Calculated properties

At the PBE0-D3(BJ)//ωB97X-D3(BJ) level, the dissociation of gaseous GeCl2(NH3) into GeCl2 and NH3 (remark: not checked against measurements) shows a bond dissociation energy at 0 K of 0.89 eV.